Q: What does r²SCAN give for Si₃TeO₈ (C2)?
A: The formation enthalpy is -2.5 eV per atom.

Q: What does r²SCAN give for PtLaH₅ (Pmc2₁)?
A: The total magnetic moment per atom is 0.0 μB per atom.

Q: What does r2SCAN+U+rVV10 give for zinc-blende CoO (F-43m)?
A: The largest site-resolved magnetic moment is 2.43 μB, the net magnetization is 0.00 T and the E(lowest non-FM order) − E(FM) is -95 meV per magnetic atom.
Measurements on CoO (Fm-3m) find an ordered moment of 3.8 μB (for Co, bulk).

Q: What does r2SCAN+rVV10 give for BaLiBr₃ (R3̄c)?
A: The mean atomic volume is 28 Å³ per atom.

Task: estimate the GGA-PBE result for MnCs₂I₆ (Fm3̄m).
Answer: formation enthalpy -0.9 eV per atom

Q: What does r²SCAN give for KSnS2 (C2/m) (remark: the magnetic order is undecided)?
A: The total magnetic moment per atom is 0.1 μB per atom.

Task: estimate the r2SCAN+rVV10 result for Cu3MoI3Cl3 (R-3).
Answer: mean atomic volume 28 Å³ per atom

Q: What does r2SCAN0 give for Cs2CaCl4 (I4/mmm)?
A: The calculated lowest direct bandgap is 7.62 eV, the density ρ is 2.98 g/cm³ and the E_compound − E_competing phases is -1 meV/atom.